Calculated properties

When a sheet of TaMoTe2Se2 is calculated with DFT (PBEsol), the mixing energy relative to isostructural TaMoTe4 and TaMoSe4 sheets is 0.421 meV/atom.